DFT results

We ran PBEsol on BeCa2Ge2O7 [#113] and found that its net magnetic moment is 0.00 μB per atom. When ZnKC3Sb [#164] is calculated with r2SCAN+rVV10, the net magnetic moment is 0.00 μB per atom. When RbTaMoO6 [P1] is calculated with r²SCAN, the net magnetic moment is 0.00 μB per atom. When Pt3Ga2Al3Si [Imm2] is calculated with PBEsol, the net magnetic moment is 0.00 μB per atom. When KC4N3 [#167] is calculated with r²SCAN, the net magnetic moment is 0.00 μB per atom. We ran r2SCAN+rVV10 on BiSbSe2S [#160] and found that its net magnetic moment is 0.00 μB per atom. We ran r2SCAN+rVV10 on In2ZrBr6 (indium zirconium bromide) [#148] and found that its net magnetic moment is 0.00 μB per atom. We ran r2SCAN+rVV10 on ScNiP (scandium nickel phosphide) [#62] and found that its net magnetic moment is 0.00 μB per atom. We ran vdW-DF3-opt2 on La2OsI2 (lanthanum osmium iodide) [#166] and found that its net magnetic moment is 0.00 μB per atom. When Mo2MnRh3 intermetallic [#123] is calculated with r²SCAN, the net magnetic moment is 0.00 μB per atom. When Y2CaPo3 [#164] is calculated with PBEsol, the net magnetic moment is 0.00 μB per atom. We ran r²SCAN on La2Pt2In [P4/mbm] and found that its net magnetic moment is 0.00 μB per atom. We ran r²SCAN on Yb [#225] and found that its net magnetic moment is 0.00 μB per atom. We ran r²SCAN on PuPt4Ge12 (plutonium platinum germanide) [#204] and found that its net magnetic moment is 0.00 μB per atom. We ran r2SCAN+D4 on ThNI [#129] and found that its net magnetic moment is 0.00 μB per atom. We ran r²SCAN on Li6NiZn2Si3 (lithium nickel zinc silicide) [#9] and found that its net magnetic moment is 0.00 μB per atom. We ran r2SCAN+D4 on Bi2BrCl5 [C2/m] and found that its net magnetic moment is 0.00 μB per atom. When AuSbO4 [#65] is calculated with r2SCAN+rVV10, the net magnetic moment is 0.00 μB per atom. We ran PBEsol on CoTe2 (cobalt telluride) [#58] and found that its net magnetic moment is 0.07 μB per atom. When Cs2RbKI4 (cesium rubidium potassium iodide) [#166] is calculated with r2SCAN+rVV10, the net magnetic moment is 0.00 μB per atom. We ran r²SCAN on YbGa4 [C2/m] and found that its net magnetic moment is 0.00 μB per atom. We ran r²SCAN on Y3Sc2Si3 [P63/mcm] and found that its net magnetic moment is 0.00 μB per atom. We ran r²SCAN on Li2Hg2Te3 (lithium mercury telluride) [#44] and found that its net magnetic moment is 0.00 μB per atom. When Nd2TiO5 (neodymium titanium oxide) [#62] is calculated with r²SCAN (remark: 4f moments left out), the net magnetic moment is 0.00 μB per atom. When YRu2P2 (yttrium ruthenium phosphide) [#139] is calculated with r²SCAN, the net magnetic moment is 0.00 μB per atom. We ran r²SCAN on BaY2ZnO5 (barium yttrium zinc oxide) [#62] and found that its net magnetic moment is 0.00 μB per atom. When SrPtH4 (strontium platinum hydride) [#123] is calculated with r²SCAN, the net magnetic moment is 0.00 μB per atom. We ran r²SCAN on Y2O2(C2O4) [C2/m] and found that its net magnetic moment is 0.00 μB per atom. We ran r2SCAN+rVV10 on calcite-type InBO3 and found that its net magnetic moment is 0.00 μB per atom. We ran r²SCAN on Rb3AgPdO4 (rubidium silver palladium oxide) [#12] and found that its net magnetic moment is 0.00 μB per atom. We ran r2SCAN+rVV10 on GePS [#5] and found that its net magnetic moment is 0.00 μB per atom. When YSnSbO6 [P321] is calculated with r²SCAN, the net magnetic moment is 0.00 μB per atom.